Calculated properties

Formula; Space group; Case; Method; Remark; Result
orthorhombic ZrTa₂Si₆; C222; neutral vacant zirconium site (VZr), 36-atom cell, from the pure elements; vdW-DF; doubtful: it includes the strain energy of another functional's geometry; energy of formation 3.3 eV
Ge₂Sb₂Se₅; -; nanosheet; r2SCAN meta-GGA; -; ionisation energy 5.3 eV